[rev-vdW-DF2] one titanium atom incorporated on the silicon sublattice in the outermost plane of the silicon-terminated (011) face of IrSi, axes b < a < c (remark: this method missed its lab check on pure metals; reference state: a whole plane shifted sideways, so it may depend on the slab's size): segregation energy ΔE_seg referenced to a like site 4.5 Å beneath the surface (negative values favour this site) = 0.02 eV
[ωB97M-V/SMD//B3LYP-D4] the aqueous oxidation of the Ga-Sb bond of Ga(OH)2(H2O)-SbH2 (a cluster model of GaSb) by H2O2, 3 further explicit waters, etchant at 1 mol/L, an alternative to the lowest path found, multistep oxidation (remark: this method missed its lab check; a closed shell was kept, though an open one is lower; probably too high, as this functional overestimates saddles with a long O-O bond; the metal has fewer neighbors than in many solids, so may react far more easily than its film; the metal may hold too few waters; ωB97M-V's barriers on metals are below measured ones): Gibbs free energy barrier at 25 °C (largest rise from the reactants or any preceding minimum) = 119.1 kJ/mol
[RPBE] B at the coincidence interface of Mo(110) with N-terminated wurtzite AlN(000-1), one solute atom per 0.84 nm², matched at 6:5 surface cells, rotated by 19.5°, AlN strained by 1.4% and -0.6% (remark: not checked against measurements; an idealized interface, with no sites tried inside the AlN): segregation energy at the most stable site, relative to an interstitial site in bulk Mo (negative = favorable segregation) = -1.71 eV
[r2SCAN+rVV10] CH2-bridged OSG (SiCOH) with CH2 at 25% of the bridging sites (modeled as Si32C16O48H32), reaction Si-C + HF → Si-F + H-C of one molecule with one Si-C bond, at one 1.87 Å bond picked for a low product, with the attacked Si bonded to 2 O and 2 C, and the leaving C to 2 H and 2 Si at angles of 107°, 111° and 116° to the bond, with the molecule beside it, before it reacts (remark: the glass is a bond-switching model): Bader effective charge of the Si being attacked = 3.04 e, atoms-in-molecules (AIM) net charge of the leaving carbon = -1.43 e, Bader charge of the fluorine from the molecule = -0.79 e, AIM charge on the hydrogen atom being transferred = 0.74 e